## HfZr$_2$N$_3$ [No. 71], (010) slab, d$_{slab}$ = 9.1 Å
r2SCAN results
vacuum work function: 1.94 eV

## AuCd-type MoPt, (100) slab, d$_{slab}$ = 4.5 Å
PBE results
vacuum work function: 5.01 eV

## MnCuCdAl [P4mm], (110) surface, 6.0 Å film
PBEsol results
vacuum work function: 4.43 eV

## orthorhombic silver difluoride, free-standing 2D crystal, 2L
LDA results
vacuum work function: 7.29 eV

## AlCu [No. 166], (10$\bar{1}$0) slab, d$_{slab}$ = 6.3 Å
AM05 results
vacuum work function: 4.13 eV

## BiVSe4 [P2/m], sheet, 1 layer
LDA results
vacuum work function: 5.58 eV

## TiW$_6$ [No. 12], (110) slab, d$_{slab}$ = 13.0 Å
LDA results
vacuum work function: 4.35 eV

## HfZrSe$_2$Te$_2$ [No. 10], free-standing 2D crystal, 1L
revPBE results
vacuum work function: 4.80 eV